Ru(acac)2(CO)2 adsorbed on Ru(10-15), acac: acetylacetonate
functional: rev-vdW-DF2
remark: some starts fell apart, so it may be short-lived
nearest-neighbour distance from adsorbate Ru to surface Ru: 2.78 angstrom